Relaxed structures from a DFT study of interstitial H at the threading mixed (a+c) dislocation in AlN (P63mc)

They can include metastable forms and reference structures, such as a clean host or a free molecule. Learned potentials proposed many of the starting structures, and made any amorphous part.

The defect in the dipole's cell (Al336HN336, charge +1), relaxed in r2SCAN:
673
Lattice="18.421 -18.8895 1.8583 18.7425 18.8895 -2.6399 0 0 9.9566" pbc="T T T"
N 22.889 11.658 -1.554
N 16.703 11.747 -1.481
Al 27.483 7.26 -1.395
N 19.825 11.701 -1.436
N 15.287 14.51 -1.382
Al 25.935 9.863 -1.269
N 18.453 14.423 -1.262
N 21.545 14.379 -1.292
Al 24.434 7.213 -1.077
Al 13.5 9.941 -1.149
Al 26.064 4.584 -1.033
Al 15.113 7.203 -1
Al 22.872 9.875 -1.004
Al 24.456 12.524 -1.026
N 20.372 17.099 -0.988
N 17.285 17.155 -0.983
Al 18.26 7.215 -0.888
Al 21.367 7.204 -0.912
Al 16.654 9.922 -0.947
Al 19.785 9.897 -0.899
Al 15.136 12.656 -0.945
Al 27.893 2.042 -0.771
Al 16.837 4.515 -0.798
Al 19.959 4.52 -0.769
Al 23.036 4.522 -0.839
Al 18.295 12.602 -0.806
Al 21.4 12.571 -0.832
Al 34.482 0.979 -0.659
Al 24.843 1.853 -0.667
Al 31.434 1.192 -0.626
Al 18.682 1.819 -0.576
Al 21.768 1.82 -0.598
Al 16.943 15.332 -0.617
Al 20.058 15.283 -0.589
Al 29.568 -0.494 -0.529
Al 23.588 -0.88 -0.375
Al 26.655 -0.802 -0.385
N 31.9 4.689 -0.274
Al 18.891 18.008 -0.287
Al 25.459 -3.567 -0.099
Al 9.436 0.452 -0.076
Al 33.428 3.701 -0.068
N 30.396 -4.282 -0.011
Al 6.544 0.775 0.049
N 7.094 4.414 -0.015
Al 28.652 -3.475 0.126
Al 3.485 0.864 0.055
Al 27.193 -6.249 0.196
Al 13.18 -3.68 0.235
N 8.839 7.102 0.307
Al 5.429 3.536 0.386
N 28.993 4.661 0.373
N 10.376 4.27 0.481
N 27.446 7.254 0.486
N 10.411 9.921 0.465
Al 30.361 -6.133 0.555
N 8.714 -4.663 0.63
Al 8.62 3.432 0.601
N 25.898 9.882 0.616
Al 11.768 -6.366 0.711
Al 7.199 6.207 0.703
N 11.968 7.118 0.656
N 7.169 -7.273 0.788
Al 30.574 3.929 0.783
N 26.064 4.559 0.848
N 24.418 7.211 0.809
N 13.523 9.948 0.768
N 32.614 -1.588 0.886
Al 29.023 6.426 0.929
N 15.129 7.194 0.913
N 22.85 9.889 0.888
N 24.408 12.56 0.862
Al 10.256 -9.007 0.982
Al 10.27 -3.871 0.997
N 13.681 4.41 0.965
Al 10.366 6.123 1.045
N 18.271 7.21 1.016
N 21.368 7.201 0.983
N 16.663 9.928 0.96
N 19.778 9.906 1.001
N 15.153 12.677 0.965
Al 32.213 -3.419 1.084
N 27.944 1.962 1.109
N 16.858 4.495 1.11
N 19.979 4.506 1.132
N 23.05 4.508 1.053
Al 27.472 9.017 1.05
N 18.282 12.623 1.096
N 21.368 12.597 1.064
Al 8.741 -6.41 1.201
N 5.812 -4.575 1.159
N 34.485 1.034 1.246
N 31.425 1.36 1.245
N 24.875 1.825 1.23
Al 11.941 8.972 1.2
N 29.55 -0.54 1.337
N 12.502 1.609 1.329
N 15.609 1.761 1.315
N 18.707 1.8 1.326
N 21.795 1.802 1.302
Al 25.983 6.351 1.319
N 20.007 15.32 1.312
N 16.902 15.36 1.287
Al 27.629 3.754 1.419
Al 13.559 6.257 1.419
Al 24.407 8.988 1.372
Al 13.521 11.781 1.362
N 7.785 -1.968 1.493
N 20.531 -0.908 1.537
N 23.613 -0.9 1.524
N 26.67 -0.836 1.508
Al 12.164 3.437 1.542
Al 22.929 6.308 1.546
Al 15.078 9.021 1.459
Al 22.906 11.654 1.535
N 4.713 -1.836 1.596
N 11.316 -1.335 1.63
N 14.354 -0.997 1.636
N 17.444 -0.919 1.572
Al 34.251 -0.803 1.587
Al 24.616 3.635 1.647
Al 16.716 6.314 1.597
Al 19.84 6.312 1.634
Al 18.221 9.014 1.579
Al 21.331 8.991 1.551
Al 16.691 11.727 1.588
Al 19.824 11.688 1.643
N 18.841 18.049 1.611
N 22.32 -14.389 1.71
N 19.203 -14.34 1.726
Al 7.375 -3.749 1.723
N 22.354 -3.619 1.742
Al 15.324 3.581 1.718
Al 15.261 14.456 1.68
N 19.252 -3.614 1.76
N 25.487 -3.592 1.809
Al 31.309 -0.531 1.755
N 9.41 0.484 1.787
Al 18.453 3.613 1.777
Al 21.55 3.612 1.755
N 33.396 3.775 1.797
Al 18.435 14.392 1.811
Al 21.533 14.356 1.791
Al 18.828 -17.983 1.936
N 16.151 -14.271 1.892
N 20.934 -11.686 1.875
N 24.082 -11.735 1.934
N 22.555 -9.019 1.94
N 20.947 -6.316 1.882
N 24.073 -6.32 1.924
N 16.18 -3.634 1.867
N 6.552 0.816 1.939
Al 23.372 0.917 1.942
Al 26.468 0.995 1.876
Al 29.56 1.361 1.898
N 17.839 -11.643 1.977
N 19.436 -8.99 1.964
N 17.85 -6.306 1.966
Al 4.383 -3.646 1.971
N 28.669 -3.475 2.019
Al 14.129 0.832 2.01
N 3.501 0.895 1.953
Al 17.2 0.897 1.993
Al 20.284 0.906 1.978
Al 33.044 1.996 2.039
N 16.35 -8.976 2.137
N 25.7 -9.026 2.063
N 27.223 -6.261 2.105
N 13.155 -3.76 2.102
Al 17.274 17.116 2.088
Al 20.352 17.07 2.088
Al 20.731 -15.299 2.211
N 14.783 -6.34 2.189
Al 19.022 -1.802 2.213
Al 22.106 -1.801 2.19
Al 25.194 -1.765 2.202
Al 28.279 -1.64 2.194
Al 11.171 0.521 2.174
Al 17.667 -15.26 2.297
N 14.777 -11.601 2.255
Al 15.95 -1.824 2.285
Al 9.479 -1.482 2.329
Al 6.334 -1.019 2.273
Al 3.231 -0.927 2.325
N 5.45 3.571 2.293
Al 22.477 -12.617 2.426
Al 20.821 -4.506 2.383
Al 23.941 -4.499 2.408
Al 12.899 -1.969 2.395
Al 19.379 -12.58 2.454
Al 20.989 -9.901 2.516
N 13.274 -8.97 2.457
Al 19.412 -7.197 2.53
Al 22.513 -7.211 2.501
N 30.41 -6.129 2.478
Al 17.746 -4.503 2.458
N 8.633 3.435 2.49
N 30.444 3.692 2.54
Al 16.327 -12.53 2.65
Al 17.908 -9.874 2.624
Al 24.11 -9.93 2.561
Al 25.652 -7.197 2.608
N 11.718 -6.343 2.59
Al 27.117 -4.417 2.557
Al 8.187 1.592 2.646
N 7.226 6.226 2.612
N 11.736 -11.595 2.689
Al 16.351 -7.197 2.698
Al 14.722 -4.548 2.656
Al 5.104 1.741 2.651
Al 2.021 1.8 2.653
Al 27.25 -9.947 2.756
N 10.143 -3.664 2.769
N 28.972 6.348 2.806
Al 14.849 -9.845 2.889
N 10.209 -8.995 2.864
Al 28.802 -7.12 2.87
Al 31.984 4.606 2.853
N 27.429 8.976 2.933
Al 13.301 -7.202 3.015
N 32.166 -3.423 2.967
Al 7.1 4.374 3.047
N 10.421 6.126 2.968
Al 13.313 -12.464 3.066
N 8.687 -6.363 3.081
Al 11.704 -4.553 3.103
Al 30.433 -4.302 3.076
N 11.976 8.962 3.117
N 25.935 6.313 3.204
Al 11.794 -9.843 3.277
N 27.544 3.679 3.285
N 13.586 6.243 3.33
N 24.372 8.967 3.261
N 13.545 11.794 3.279
N 12.144 3.448 3.434
N 22.893 6.282 3.441
Al 8.811 7.088 3.367
N 15.095 9.021 3.37
N 21.313 8.984 3.447
N 22.889 11.658 3.425
Al 10.263 -7.243 3.453
N 34.212 -0.766 3.479
N 24.559 3.593 3.539
Al 29.124 4.603 3.502
N 16.713 6.301 3.502
N 19.818 6.296 3.534
N 18.219 9.014 3.482
Al 10.384 9.91 3.527
N 16.703 11.748 3.497
N 19.825 11.701 3.542
N 7.277 -3.666 3.589
N 31.293 -0.523 3.624
N 15.303 3.561 3.625
Al 10.423 4.297 3.567
Al 27.492 7.234 3.584
N 15.287 14.513 3.596
Al 8.832 -4.624 3.747
N 18.421 3.588 3.681
N 21.507 3.58 3.654
Al 11.951 7.125 3.717
Al 25.938 9.856 3.71
N 18.453 14.425 3.717
N 21.545 14.379 3.686
N 18.839 -17.949 3.837
N 23.324 0.878 3.843
N 26.417 0.948 3.779
N 29.493 1.292 3.777
Al 13.5 9.941 3.829
Al 7.216 -7.255 3.887
N 4.315 -3.601 3.863
N 14.102 0.798 3.906
N 17.165 0.863 3.892
N 20.242 0.872 3.879
N 33.015 2.044 3.917
Al 26.069 4.583 3.944
Al 24.435 7.211 3.901
Al 32.631 -1.658 3.956
N 11.152 0.552 4.05
Al 13.658 4.452 4.026
Al 15.113 7.203 3.978
Al 16.654 9.922 4.031
Al 22.873 9.875 3.974
Al 24.457 12.522 3.952
Al 15.136 12.657 4.033
N 20.372 17.1 3.99
N 17.283 17.162 3.994
N 20.745 -15.272 4.113
N 18.982 -1.836 4.112
N 22.07 -1.835 4.091
N 25.165 -1.804 4.105
N 28.245 -1.698 4.091
Al 23.036 4.522 4.139
Al 18.26 7.216 4.091
Al 21.367 7.204 4.066
Al 19.785 9.898 4.08
Al 21.401 12.571 4.146
N 17.667 -15.229 4.191
N 15.909 -1.864 4.181
N 9.422 -1.381 4.231
N 6.274 -0.966 4.175
N 3.173 -0.881 4.226
Al 31.358 1.283 4.243
Al 27.869 2.024 4.202
Al 16.836 4.515 4.18
Al 19.959 4.52 4.209
Al 18.295 12.603 4.172
N 19.374 -12.561 4.35
N 22.488 -12.595 4.328
Al 5.826 -4.597 4.256
N 20.793 -4.529 4.284
N 23.927 -4.52 4.316
N 12.879 -2.024 4.274
Al 34.475 0.975 4.324
Al 24.836 1.851 4.307
N 20.982 -9.894 4.416
N 19.386 -7.207 4.426
N 22.504 -7.218 4.405
N 17.704 -4.533 4.352
Al 29.571 -0.514 4.415
Al 12.502 1.674 4.399
Al 15.591 1.791 4.39
Al 18.681 1.819 4.402
Al 21.765 1.82 4.379
Al 16.943 15.335 4.361
Al 20.058 15.284 4.389
N 16.305 -12.513 4.535
N 17.883 -9.87 4.516
N 24.12 -9.924 4.468
N 25.663 -7.208 4.521
N 14.66 -4.587 4.541
N 27.12 -4.45 4.474
N 8.134 1.655 4.537
Al 17.363 -17.04 4.568
N 16.306 -7.214 4.587
Al 7.734 -2.043 4.592
Al 17.425 -0.895 4.649
Al 20.507 -0.891 4.614
Al 23.586 -0.88 4.602
Al 26.653 -0.807 4.591
N 1.97 1.841 4.553
N 5.059 1.788 4.551
N 27.279 -9.954 4.673
Al 4.685 -1.869 4.673
Al 11.287 -1.214 4.725
Al 14.339 -0.954 4.711
N 31.884 4.658 4.717
Al 18.891 18.008 4.692
Al 19.249 -14.371 4.809
Al 22.346 -14.417 4.784
N 14.806 -9.861 4.775
N 28.837 -7.133 4.789
Al 19.237 -3.597 4.838
Al 22.33 -3.602 4.815
N 13.26 -12.508 4.941
N 13.242 -7.236 4.9
Al 25.458 -3.57 4.878
Al 9.436 0.452 4.903
Al 33.437 3.708 4.894
Al 16.223 -14.308 4.984
Al 20.952 -11.698 4.953
Al 24.079 -11.748 5.002
Al 19.447 -8.987 5.045
Al 22.549 -9.017 5.015
Al 20.938 -6.304 4.96
Al 24.053 -6.308 4.996
N 11.62 -4.635 4.972
N 30.398 -4.278 4.971
Al 16.177 -3.607 4.953
Al 6.544 0.775 5.027
Al 3.485 0.864 5.033
N 7.094 4.414 4.963
Al 17.878 -11.655 5.064
Al 25.679 -9.028 5.131
Al 17.854 -6.293 5.05
Al 28.646 -3.476 5.098
N 11.745 -9.881 5.158
Al 16.377 -8.973 5.226
Al 27.192 -6.252 5.174
Al 13.179 -3.682 5.214
N 10.206 -7.281 5.333
Al 14.803 -6.318 5.284
N 8.839 7.102 5.285
Al 14.835 -11.624 5.356
Al 5.43 3.536 5.364
N 29.069 4.573 5.377
N 10.411 9.92 5.443
Al 30.361 -6.134 5.533
N 10.376 4.27 5.46
N 27.461 7.228 5.462
Al 13.316 -8.981 5.552
N 8.714 -4.668 5.608
Al 8.62 3.432 5.579
N 11.968 7.117 5.635
N 25.904 9.873 5.594
Al 11.768 -6.371 5.69
Al 30.63 3.683 5.737
Al 7.199 6.207 5.681
N 13.523 9.947 5.746
Al 11.796 -11.621 5.789
N 7.17 -7.278 5.768
N 26.07 4.553 5.825
N 24.423 7.207 5.789
N 24.41 12.557 5.84
N 32.622 -1.577 5.867
N 13.681 4.41 5.943
Al 29.044 6.372 5.874
N 15.129 7.193 5.891
N 16.664 9.927 5.938
N 22.852 9.887 5.866
N 15.153 12.676 5.943
Al 10.259 -9.019 5.963
Al 10.27 -3.876 5.975
N 23.051 4.507 6.032
Al 10.366 6.123 6.024
N 18.271 7.21 5.995
N 21.369 7.201 5.962
Al 27.479 8.999 6.021
N 19.779 9.906 5.979
N 21.369 12.597 6.042
N 5.813 -4.576 6.137
Al 32.207 -3.425 6.052
N 31.271 1.631 6.138
N 27.91 1.937 6.095
N 16.858 4.495 6.088
N 19.979 4.506 6.11
N 18.282 12.623 6.075
Al 8.742 -6.415 6.18
N 34.449 1.04 6.236
N 24.863 1.823 6.207
Al 11.941 8.971 6.179
N 29.566 -0.581 6.299
N 12.501 1.609 6.307
N 15.609 1.761 6.294
N 18.705 1.8 6.304
N 21.792 1.802 6.28
Al 25.99 6.345 6.296
Al 24.41 8.985 6.349
Al 13.521 11.779 6.34
N 20.007 15.32 6.29
N 16.9 15.361 6.265
Al 27.635 3.738 6.378
Al 13.559 6.257 6.398
Al 15.078 9.021 6.437
N 17.31 -17 6.469
N 7.786 -1.97 6.471
N 17.444 -0.92 6.55
N 20.531 -0.908 6.516
N 23.613 -0.9 6.503
N 26.674 -0.84 6.489
Al 12.164 3.437 6.52
Al 22.93 6.307 6.524
Al 21.332 8.991 6.529
Al 22.907 11.653 6.513
N 4.713 -1.837 6.574
N 11.316 -1.335 6.609
N 14.354 -0.997 6.614
Al 34.254 -0.802 6.577
Al 24.616 3.634 6.623
Al 16.716 6.314 6.575
Al 19.84 6.312 6.612
Al 18.221 9.014 6.557
Al 16.691 11.726 6.566
Al 19.825 11.688 6.621
N 18.841 18.05 6.59
N 22.321 -14.389 6.688
N 19.206 -14.339 6.705
Al 7.376 -3.751 6.7
N 19.252 -3.614 6.738
N 22.354 -3.619 6.72
Al 31.308 -0.576 6.724
Al 15.324 3.581 6.697
Al 21.55 3.612 6.733
Al 15.259 14.454 6.657
N 16.179 -3.635 6.846
N 25.487 -3.595 6.787
N 9.409 0.483 6.766
Al 29.465 1.222 6.827
Al 18.453 3.614 6.755
N 33.393 3.801 6.778
Al 18.434 14.392 6.79
Al 21.534 14.355 6.769
Al 18.828 -17.984 6.915
N 16.161 -14.267 6.87
N 20.935 -11.686 6.853
N 24.082 -11.736 6.912
N 19.436 -8.99 6.942
N 22.554 -9.019 6.918
N 17.849 -6.307 6.945
N 20.946 -6.316 6.86
N 24.073 -6.321 6.902
Al 4.384 -3.646 6.95
N 6.551 0.815 6.917
N 3.498 0.894 6.932
Al 23.365 0.917 6.922
Al 26.44 0.987 6.862
N 17.84 -11.642 6.956
N 25.699 -9.027 7.042
N 28.666 -3.484 6.996
Al 14.128 0.833 6.989
Al 17.199 0.897 6.971
Al 20.282 0.906 6.956
Al 33.015 2.025 7.003
N 16.348 -8.977 7.115
N 27.222 -6.264 7.084
N 13.154 -3.76 7.081
Al 17.276 17.115 7.072
Al 20.352 17.07 7.067
Al 20.733 -15.299 7.189
N 14.774 -11.608 7.238
N 14.782 -6.341 7.168
Al 19.022 -1.802 7.191
Al 22.105 -1.802 7.168
Al 25.193 -1.769 7.18
Al 28.272 -1.661 7.178
Al 11.17 0.521 7.153
Al 17.671 -15.261 7.271
Al 15.95 -1.824 7.263
Al 9.48 -1.485 7.307
Al 6.334 -1.02 7.251
Al 3.231 -0.927 7.304
N 5.45 3.571 7.271
Al 19.379 -12.579 7.431
Al 22.477 -12.617 7.404
N 13.271 -8.973 7.435
Al 17.746 -4.504 7.436
Al 20.821 -4.506 7.361
Al 23.94 -4.5 7.387
Al 12.899 -1.969 7.373
Al 20.989 -9.901 7.494
Al 24.109 -9.931 7.539
Al 19.411 -7.196 7.508
Al 22.512 -7.211 7.479
N 30.409 -6.133 7.455
Al 27.115 -4.423 7.537
N 8.633 3.435 7.469
Al 16.328 -12.529 7.628
Al 17.907 -9.874 7.602
Al 25.651 -7.199 7.587
N 11.717 -6.345 7.569
Al 14.721 -4.549 7.634
Al 8.186 1.592 7.624
Al 5.103 1.741 7.629
Al 2.018 1.8 7.631
N 30.442 3.862 7.567
N 7.226 6.226 7.59
N 11.736 -11.602 7.663
Al 27.25 -9.947 7.734
Al 16.35 -7.198 7.675
N 10.143 -3.664 7.746
N 10.21 -9 7.842
Al 28.802 -7.123 7.848
Al 32.059 4.715 7.827
N 28.966 6.394 7.758
Al 14.846 -9.848 7.864
N 32.163 -3.425 7.936
N 10.421 6.126 7.946
N 27.426 8.99 7.907
Al 13.302 -12.489 8.022
Al 13.299 -7.204 7.993
H 30.546 2.974 8.046
Al 7.1 4.374 8.026
N 8.688 -6.365 8.059
Al 11.703 -4.553 8.082
Al 30.433 -4.308 8.053
N 11.976 8.962 8.096
N 27.544 3.685 8.247
N 25.94 6.315 8.184
N 24.373 8.969 8.239
Al 11.794 -9.852 8.254
N 13.586 6.243 8.308
Al 8.811 7.088 8.345
N 15.095 9.021 8.348
N 13.545 11.793 8.257
Al 10.263 -7.247 8.431
N 12.144 3.449 8.412
N 22.894 6.282 8.419
N 21.313 8.984 8.425
N 34.213 -0.767 8.465
N 24.56 3.593 8.516
Al 10.423 4.297 8.546
Al 29.031 4.712 8.489
N 16.713 6.301 8.481
N 19.818 6.295 8.512
N 18.22 9.014 8.46
Al 10.384 9.911 8.505
N 7.277 -3.668 8.566
N 31.298 -0.53 8.572
N 15.303 3.561 8.603
N 21.508 3.58 8.632
Al 8.832 -4.626 8.725
N 29.558 1.348 8.732
N 18.422 3.588 8.659
Al 11.951 7.125 8.695
N 18.831 -17.949 8.817
N 4.316 -3.602 8.841
N 23.331 0.879 8.823
N 26.437 0.958 8.762
Al 7.219 -7.261 8.863
Al 32.634 -1.673 8.94
N 14.102 0.799 8.884
N 17.166 0.864 8.87
N 20.244 0.873 8.857
N 32.998 2.048 8.882
N 11.151 0.552 9.028
Al 13.658 4.452 9.004
N 20.744 -15.272 9.091
N 18.983 -1.835 9.09
N 22.071 -1.834 9.069
N 25.168 -1.8 9.081
N 28.253 -1.679 9.065
N 17.666 -15.229 9.167
Al 5.827 -4.599 9.234
N 15.91 -1.862 9.159
N 9.423 -1.382 9.21
N 6.275 -0.967 9.153
N 3.174 -0.881 9.204
N 19.375 -12.561 9.328
N 22.488 -12.595 9.307
N 17.705 -4.531 9.33
N 20.794 -4.528 9.262
N 23.929 -4.518 9.294
N 12.88 -2.022 9.252
N 20.983 -9.893 9.394
N 24.121 -9.924 9.447
N 19.387 -7.205 9.404
N 22.505 -7.217 9.383
Al 12.502 1.674 9.377
Al 15.592 1.792 9.368
Al 17.355 -17.037 9.546
N 16.307 -12.507 9.516
N 17.885 -9.868 9.494
N 25.664 -7.206 9.5
N 14.661 -4.583 9.518
N 27.123 -4.445 9.453
N 8.134 1.654 9.515
N 1.97 1.842 9.53
N 5.059 1.787 9.529
N 16.309 -7.208 9.564
Al 7.734 -2.044 9.57
Al 17.426 -0.894 9.627
Al 20.508 -0.89 9.593
N 27.279 -9.954 9.651
N 14.81 -9.843 9.75
Al 4.685 -1.87 9.651
Al 11.288 -1.213 9.703
Al 14.34 -0.953 9.689
Al 19.25 -14.371 9.787
Al 22.345 -14.418 9.762
N 28.837 -7.134 9.767
Al 19.238 -3.595 9.816
Al 22.331 -3.601 9.794
N 13.261 -12.454 9.902
Al 20.953 -11.698 9.932
N 13.243 -7.227 9.877
Al 20.939 -6.303 9.938
Al 16.178 -3.606 9.93
Al 16.234 -14.301 9.965
Al 17.882 -11.652 10.043
Al 24.079 -11.748 9.981
Al 19.449 -8.985 10.024
Al 22.55 -9.016 9.993
Al 17.856 -6.29 10.028
Al 24.054 -6.307 9.975
N 11.619 -4.63 9.95
N 11.746 -9.861 10.136
Al 25.68 -9.028 10.109
Al 16.382 -8.965 10.204
Al 14.845 -11.597 10.326
N 10.205 -7.272 10.31
Al 14.805 -6.314 10.261
Al 13.319 -8.969 10.529
Al 11.793 -11.592 10.765
N 17.31 -16.996 11.441
